First-principles data

* InGaZnO$_4$ with an amorphous structure, Ga atom (bonded to 4 O; 3.37 Å from the defect) at an O vacancy (charge +2; the missing O was bonded to 1 In and 3 Zn; nearest metals Zn at 2.2 Å, In at 2.2 Å, Zn at 2.4 Å, Zn at 2.5 Å and Zn at 3.3 Å): HSE06 on r2SCAN geometries (remark: such values missed their lab check; a learned potential made the glass) ⁷¹Ga quadrupolar coupling constant C_Q -15.0 MHz